Relaxed structures from a DFT study of the reaction GaH(g) → GaH* (adsorption of a growth species) on H-covered GaN(000-1)

They can include metastable forms and reference structures, such as a clean host or a free molecule. Learned potentials proposed many of the starting structures, and made any amorphous part.

A slab (Ga49H28N51), relaxed in r2SCAN+rVV10 with the first 45 atoms held:
128
Lattice="11.0051 0 0 -5.5026 9.5307 0 0 0 25" pbc="T T F"
H 0.884 0.057 6
H 2.359 0.795 6
H 7.762 2.325 6
H 6.386 3.234 6
H 7.861 3.972 6
H 2.26 5.502 6
H 0.884 6.411 6
H 2.359 7.149 6
H -3.243 8.679 6
N 1.834 0 6.337
N 7.337 3.177 6.337
N 1.834 6.354 6.337
H 7.337 0 6.707
H -0.917 1.588 6.707
H 4.586 1.588 6.707
H 1.834 3.177 6.707
H -0.917 4.765 6.707
H 4.585 4.765 6.707
H -3.668 6.354 6.707
H -0.917 7.942 6.707
H 4.585 7.942 6.707
Ga 1.834 0 8.277
Ga 7.337 0 8.277
Ga -0.917 1.588 8.277
Ga 4.586 1.588 8.277
Ga 1.834 3.177 8.277
Ga 7.337 3.177 8.277
Ga -0.917 4.765 8.277
Ga 4.585 4.765 8.277
Ga -3.668 6.354 8.277
Ga 1.834 6.354 8.277
Ga -0.917 7.942 8.277
Ga 4.585 7.942 8.277
N 3.668 0 8.915
N 9.171 0 8.915
N 0.917 1.588 8.915
N 6.42 1.588 8.915
N -1.834 3.177 8.915
N 3.668 3.177 8.915
N 0.917 4.765 8.915
N 6.42 4.765 8.915
N -1.834 6.354 8.915
N 3.668 6.354 8.915
N -4.585 7.942 8.915
N 0.917 7.942 8.915
Ga 9.171 0 10.849
Ga 3.669 3.177 10.849
Ga -1.835 6.354 10.849
Ga 3.663 0.001 10.864
Ga 0.919 1.583 10.864
Ga 6.422 1.594 10.864
Ga 9.165 3.176 10.864
Ga 0.918 4.768 10.861
Ga 6.423 4.761 10.864
Ga 3.666 6.354 10.862
Ga -4.582 7.947 10.864
Ga 0.919 7.94 10.861
N 1.834 0 11.519
N 7.336 -0.001 11.503
N -0.917 1.588 11.504
N 4.585 1.588 11.504
N 1.834 3.178 11.503
N 7.337 3.177 11.519
N -0.917 4.765 11.503
N 4.586 4.765 11.503
N -3.669 6.354 11.504
N 1.834 6.354 11.509
N -0.917 7.942 11.503
N 4.586 7.943 11.503
Ga 7.331 0.004 13.442
Ga -0.913 1.598 13.446
Ga 4.59 1.578 13.446
Ga 1.828 3.173 13.442
Ga -0.919 4.758 13.442
Ga 4.593 4.769 13.443
Ga 7.324 6.354 13.446
Ga -0.919 7.95 13.442
Ga 4.593 7.938 13.443
Ga 1.834 -0.001 13.473
Ga 7.337 3.178 13.473
Ga 1.838 6.354 13.45
N 9.17 0.001 14.099
N 0.913 1.598 14.101
N 6.415 1.579 14.101
N -1.824 3.178 14.103
N 3.668 3.176 14.099
N 0.916 4.764 14.095
N 6.415 4.773 14.103
N -1.836 6.354 14.096
N 3.672 6.354 14.091
N 0.916 7.944 14.094
N 6.415 7.935 14.103
N -1.824 9.529 14.104
Ga 9.174 0.001 16.021
Ga 3.672 3.176 16.02
Ga 0.927 4.802 16.029
Ga -1.843 6.354 16.017
Ga 3.637 6.353 16.037
Ga 0.926 7.906 16.027
Ga 3.592 0 16.065
Ga 0.952 1.523 16.059
Ga 6.454 1.655 16.059
Ga 9.095 3.177 16.065
Ga 6.455 4.701 16.066
Ga -4.55 8.007 16.066
N -0.917 1.592 16.643
N 4.586 1.585 16.643
N 1.829 3.183 16.639
N -0.918 4.766 16.637
N 4.585 4.765 16.631
N 7.331 6.354 16.644
N -0.918 7.941 16.636
N 4.584 7.941 16.632
N 1.829 9.524 16.639
N 1.832 0.003 16.685
N 7.335 3.174 16.685
N 1.839 6.355 16.668
H 4.581 1.603 17.663
H 10.082 1.574 17.663
H 1.835 3.179 17.66
H -0.899 4.805 17.658
H 4.548 4.82 17.652
H -3.656 6.354 17.664
H -0.895 7.902 17.657
H 4.551 7.888 17.652
H 1.832 9.527 17.66
Ga 1.749 6.38 18.76
H 3.449 6.331 18.88

A slab (Ga49H28N51), relaxed in r2SCAN+rVV10 with the first 45 atoms held:
128
Lattice="11.0051 0 0 -5.5026 9.5307 0 0 0 25" pbc="T T F"
H 0.884 0.057 6
H 2.359 0.795 6
H 7.762 2.325 6
H 6.386 3.234 6
H 7.861 3.972 6
H 2.26 5.502 6
H 0.884 6.411 6
H 2.359 7.149 6
H -3.243 8.679 6
N 1.834 0 6.337
N 7.337 3.177 6.337
N 1.834 6.354 6.337
H 7.337 0 6.707
H -0.917 1.588 6.707
H 4.586 1.588 6.707
H 1.834 3.177 6.707
H -0.917 4.765 6.707
H 4.585 4.765 6.707
H -3.668 6.354 6.707
H -0.917 7.942 6.707
H 4.585 7.942 6.707
Ga 1.834 0 8.277
Ga 7.337 0 8.277
Ga -0.917 1.588 8.277
Ga 4.586 1.588 8.277
Ga 1.834 3.177 8.277
Ga 7.337 3.177 8.277
Ga -0.917 4.765 8.277
Ga 4.585 4.765 8.277
Ga -3.668 6.354 8.277
Ga 1.834 6.354 8.277
Ga -0.917 7.942 8.277
Ga 4.585 7.942 8.277
N 3.668 0 8.915
N 9.171 0 8.915
N 0.917 1.588 8.915
N 6.42 1.588 8.915
N -1.834 3.177 8.915
N 3.668 3.177 8.915
N 0.917 4.765 8.915
N 6.42 4.765 8.915
N -1.834 6.354 8.915
N 3.668 6.354 8.915
N -4.585 7.942 8.915
N 0.917 7.942 8.915
Ga 9.17 0 10.849
Ga 3.669 3.178 10.849
Ga -1.834 6.353 10.849
Ga 3.666 0 10.861
Ga 0.918 1.586 10.861
Ga 6.423 1.593 10.864
Ga 9.165 3.178 10.865
Ga 0.919 4.771 10.864
Ga 6.422 4.76 10.864
Ga 3.662 6.353 10.864
Ga -4.584 7.944 10.861
Ga 0.921 7.938 10.865
N 1.834 0 11.508
N 7.337 0 11.504
N -0.917 1.588 11.502
N 4.586 1.588 11.502
N 1.833 3.177 11.502
N 7.337 3.177 11.52
N -0.917 4.765 11.504
N 4.586 4.766 11.503
N -3.668 6.354 11.502
N 1.834 6.354 11.52
N -0.917 7.943 11.502
N 4.585 7.942 11.502
Ga 1.833 -0.001 13.448
Ga 7.325 0.002 13.446
Ga -0.918 1.596 13.441
Ga 4.593 1.586 13.441
Ga 1.828 3.183 13.442
Ga -0.91 4.756 13.446
Ga 4.592 4.777 13.445
Ga 7.33 6.348 13.441
Ga -0.911 7.946 13.441
Ga 4.584 7.934 13.441
Ga 7.336 3.177 13.474
Ga 1.834 6.353 13.474
N 3.669 0 14.094
N 9.17 0 14.098
N 0.916 1.59 14.093
N 6.413 1.58 14.105
N -1.823 3.176 14.101
N 3.669 3.179 14.09
N 0.913 4.756 14.106
N 6.416 4.774 14.104
N -1.834 6.354 14.097
N 3.678 6.355 14.104
N 6.418 7.94 14.088
N 0.911 7.951 14.101
Ga 3.63 0.012 16.029
Ga 0.947 1.562 16.029
Ga 3.67 3.18 16.011
Ga -1.834 6.351 16.017
Ga -4.569 7.969 16.026
Ga 3.667 9.529 16.017
Ga 6.456 1.654 16.07
Ga 9.097 3.18 16.059
Ga 6.456 4.7 16.067
Ga 0.956 4.83 16.071
Ga 3.594 6.352 16.067
Ga 0.957 7.88 16.059
N 7.336 0.001 16.643
N -0.908 1.589 16.638
N 4.584 1.589 16.632
N 1.835 3.177 16.631
N -0.916 4.765 16.643
N 4.586 4.766 16.641
N -3.671 6.357 16.634
N 4.59 7.942 16.634
N -0.921 7.95 16.637
N 7.34 3.177 16.686
N 1.833 6.357 16.686
N -3.673 9.524 16.673
H 4.507 1.607 17.652
H 10.085 1.579 17.658
H 1.889 3.111 17.651
H 4.571 4.742 17.661
H -0.931 4.781 17.663
H -3.672 6.4 17.655
H -0.926 7.933 17.658
H 4.626 7.96 17.656
H 1.854 9.526 17.663
Ga -3.729 9.413 18.766
H 2.574 1.378 18.916

A slab (Ga49H28N51), relaxed in r2SCAN+rVV10 with the first 45 atoms held:
128
Lattice="11.0051 0 0 -5.5026 9.5307 0 0 0 25" pbc="T T F"
H 0.884 0.057 6
H 2.359 0.795 6
H 7.762 2.325 6
H 6.386 3.234 6
H 7.861 3.972 6
H 2.26 5.502 6
H 0.884 6.411 6
H 2.359 7.149 6
H -3.243 8.679 6
N 1.834 0 6.337
N 7.337 3.177 6.337
N 1.834 6.354 6.337
H 7.337 0 6.707
H -0.917 1.588 6.707
H 4.586 1.588 6.707
H 1.834 3.177 6.707
H -0.917 4.765 6.707
H 4.585 4.765 6.707
H -3.668 6.354 6.707
H -0.917 7.942 6.707
H 4.585 7.942 6.707
Ga 1.834 0 8.277
Ga 7.337 0 8.277
Ga -0.917 1.588 8.277
Ga 4.586 1.588 8.277
Ga 1.834 3.177 8.277
Ga 7.337 3.177 8.277
Ga -0.917 4.765 8.277
Ga 4.585 4.765 8.277
Ga -3.668 6.354 8.277
Ga 1.834 6.354 8.277
Ga -0.917 7.942 8.277
Ga 4.585 7.942 8.277
N 3.668 0 8.915
N 9.171 0 8.915
N 0.917 1.588 8.915
N 6.42 1.588 8.915
N -1.834 3.177 8.915
N 3.668 3.177 8.915
N 0.917 4.765 8.915
N 6.42 4.765 8.915
N -1.834 6.354 8.915
N 3.668 6.354 8.915
N -4.585 7.942 8.915
N 0.917 7.942 8.915
Ga 9.171 0.001 10.849
Ga 3.668 3.176 10.849
Ga -1.835 6.353 10.848
Ga 3.663 0.001 10.864
Ga 0.919 1.583 10.864
Ga 6.422 1.594 10.864
Ga 9.165 3.176 10.864
Ga 0.918 4.767 10.862
Ga 6.423 4.761 10.864
Ga 3.665 6.354 10.86
Ga -4.582 7.947 10.864
Ga 0.919 7.94 10.861
N 1.834 0 11.52
N 7.337 0 11.503
N -0.917 1.589 11.504
N 4.586 1.588 11.504
N 1.834 3.177 11.503
N 7.336 3.177 11.52
N -0.917 4.765 11.503
N 4.585 4.766 11.504
N -3.668 6.354 11.504
N 1.834 6.354 11.509
N -0.917 7.942 11.502
N 4.585 7.942 11.503
Ga 7.331 0.006 13.441
Ga -0.91 1.6 13.446
Ga 4.592 1.579 13.445
Ga 1.827 3.172 13.443
Ga -0.917 4.757 13.444
Ga 4.592 4.768 13.442
Ga 7.326 6.355 13.446
Ga -0.918 7.949 13.441
Ga 4.592 7.939 13.441
Ga 1.833 0 13.473
Ga 7.337 3.177 13.473
Ga 1.832 6.35 13.45
N 9.172 0.001 14.097
N 0.913 1.596 14.103
N 6.416 1.579 14.104
N -1.825 3.178 14.103
N 3.67 3.177 14.098
N 0.915 4.762 14.091
N 6.413 4.774 14.102
N -1.835 6.355 14.1
N 3.67 6.354 14.097
N 0.916 7.944 14.092
N 6.413 7.934 14.104
N -1.824 9.53 14.101
Ga 9.176 0.008 16.016
Ga 3.668 3.172 16.02
Ga 0.936 4.79 16.038
Ga -1.836 6.351 16.021
Ga 3.63 6.363 16.031
Ga 0.943 7.919 16.025
Ga 3.593 0.003 16.059
Ga 0.955 1.525 16.066
Ga 6.458 1.655 16.066
Ga 9.098 3.179 16.066
Ga 6.459 4.702 16.059
Ga -4.547 8.007 16.064
N 7.338 0 16.635
N -0.914 1.593 16.644
N 4.589 1.585 16.643
N 1.836 3.176 16.629
N -0.914 4.766 16.633
N 4.581 4.772 16.641
N 7.333 6.354 16.643
N -0.909 7.944 16.638
N 4.584 7.943 16.641
N 7.336 3.18 16.686
N 1.829 6.352 16.666
N -3.666 9.53 16.685
H 1.807 3.24 17.65
H 4.576 1.598 17.662
H 10.082 1.578 17.664
H -0.851 4.766 17.654
H 4.581 4.76 17.661
H -3.652 6.351 17.663
H -0.908 7.946 17.659
H 4.547 7.952 17.661
H 1.853 9.487 17.656
H 1.09 4.895 18.849
Ga 1.783 6.45 18.754
